## AlPtBa2 in R3m, No. 160
MACE-MPA-0 (machine-learned potential) results
bulk elastic modulus: 17 GPa

## SnKCs2OF5 in I4mm, No. 107
PBEsol results
bulk elastic modulus: 33 GPa

## Be3MgS3Se in Pmm2, No. 25
PET-OMat-S (machine-learned potential) results
bulk elastic modulus: 76 GPa

## PdBa2S in R-3m, No. 166
MACE-MPA-0 (machine-learned potential) results
bulk elastic modulus: 29 GPa

## CrBr2 in C2/m
rVV10 results
bulk elastic modulus: 21 GPa

## GaSc3In2N6 in Pm, No. 6
PET-OMAD-S (machine-learned potential) results
bulk elastic modulus: 188 GPa

## ZrPt3O in Pm-3m, No. 221, using the Ti3ZrO cell parameters
MACE-MPA-0 (machine-learned potential) results
bulk elastic modulus: 225 GPa

## CuAl2Co2 in R3m, No. 160
MACE-MPA-0 (machine-learned potential) results
bulk elastic modulus: 132 GPa

## HfSi6CGe6 in Cm, No. 8
PET-OMAD-S (machine-learned potential) results
bulk elastic modulus: 77 GPa

## CuV3Ti2 in R-3m, No. 166
PBEsol results
bulk elastic modulus: 165 GPa

## FeV3Sc2 in P6_3/mmc, No. 194, using the Sc2Mn3Fe cell parameters
SevenNet-l3i5 (machine-learned potential) results
bulk elastic modulus: 172 GPa

## ZnInPSe in R3m
PBEsol results
bulk elastic modulus: 65 GPa

## AlGeP in P3m1
PBEsol results
bulk elastic modulus: 80 GPa

## Zn6Ir3Ta2Hf in Cmm2, No. 35
PBEsol results
bulk elastic modulus: 156 GPa

## AuGaSe2 in R-3m
PBEsol results
bulk elastic modulus: 62 GPa

## BeSiP2 in Amm2
r2SCAN results
bulk elastic modulus: 96 GPa